Computed values

crystal	system	functional	remark	result
a free-standing (010) film of 7 cation layers cut from monoclinic (P21/c) HfO2	bare	HSE06 on r2SCAN+rVV10 geometries	this method missed its lab check; the k-mesh can miss a band edge	depth of the bulk valence band maximum below the average of the two surface vacuum levels 9.02 eV
amorphous InGaZnO4 generated with a cooling rate of 3 K/ps	Ga atom (bonded to 4 O; 3.87 Å from the defect) (the higher in coupling of 2 such) at interstitial H (charge -1; as H on metal; nearest metals Zn at 1.8 Å, In at 1.9 Å, Zn at 2.5 Å, In at 3.4 Å and Zn at 3.5 Å)	HSE06 on r2SCAN geometries	such values missed their lab check; a learned potential made the glass; usually not the lowest form at this charge; includes a lasting rearrangement of the glass; the sign means little, as η is near 1	⁷¹Ga quadrupolar coupling constant C_Q -17.4 MHz
perovskite-phase YAlO3	Pnma phase, no external stress, a ≤ b ≤ c in pseudocubic notation	r2SCAN+rVV10	not checked against measurements	mean octahedron–anion–octahedron bond angle 152.6 °; largest absolute difference between a cell angle and 90° 1.5 °
Cl-passivated Si(001)-(2×1) with rebonded SB step edges	reaction PH3(g) + Cl* → PH2* + HCl(g) (exchange with a surface group; the two bonds swap partners) at a surface Si atom that is rebonded to a step, 4.73 nm² slab cell	ωB97M-V//r2SCAN+rVV10	not checked against measurements; a higher saddle may lie on the way; includes a rearrangement after desorption; the saddle covers only a later part of the step	overall energy barrier including desorption (largest rise from any state to a later one) 1.23 eV